formula, space group, method, θD from elastic constants [K]
SrBaSbI, R3m, HISS, 158.9
PtScMg, Cmcm, DFT (PBEsol), 291.3
CdInIr₂, P4/mmm, DFT (PBEsol), 284.8
HfSnO₃, R3m, SevenNet-0 (machine-learned potential), 320.0
Ba3Lu2Se6, I4/mmm, DFT (PBEsol), 172.6
Cu₂Ag₂Li, Cmcm, PET-MAD-S 1.6 (machine-learned potential), 290.0
InGa3P2As2, P-4m2, DFT (r2SCAN), 352.9
InGa3N3As, Cm, SevenNet-l3i5 (machine-learned potential), 326.2
Sc₆Sb₂PS₃, C2/m, DFT (PBEsol), 422.9
La4CSeS2, P2/m, DFT (PBEsol), 317.3
CsRb2K2H5, C2/m, DFT (PBEsol), 212.7
TiNbRh2Pt2Zn2, C222, DFT (PBEsol), 354.9